C18H34MgN4O14 (space group P-1) by r²SCAN+rVV10 -> hole mass 6° off the a-axis 4.4 mₑ, hole effective mass at 8° from the normal to the ac plane 15 mₑ
lanthanum iridium platinum silicide (La<sub>2</sub>IrPt<sub>3</sub>Si<sub>4</sub>) (space group P-4m2) by r2SCAN -> resistivity–mean free path product along the worst axis 38.7 ×10⁻¹⁶ Ω m²
CsKGeSe<sub>2</sub>S (space group C2/m) by HSE06 -> calculated E<sub>g</sub>^dir 2.90 eV, bandgap calculated with spin–orbit coupling (SOC) 2.76 eV
Tl2SrPuCl8 (space group P-1) by r²SCAN+U -> magnetic moment at the Pu site 3.87 μ_B